DFT results

Al$_4$Au$_3$LiGe in Imm2, #44 (wavelength: 633, thickness: 10) was studied in PBEsol, for the best-conducting or the mean polarisation, where its lowest plasmon energy (best-conducting or mean polarization) equals 15.08 eV. Within r2SCAN+rVV10, Ti$_3$K$_4$S$_{14}$ in C2/c, #15 is found to have an E$_{form}$ of -1.17 eV atom⁻¹. Zr$_2$CsTe$_6$ in Immm, #71 (wavelength: 633, thickness: 10) was studied in r2SCAN, from the optical spectrum, where its Drude plasma frequency equals 4.08 eV. MnK$_2$P$_2$ in Ibam, #72 was studied in r2SCAN meta-GGA (remark: the magnetic order is undecided), where its net spin moment equals 0.60 μB per atom.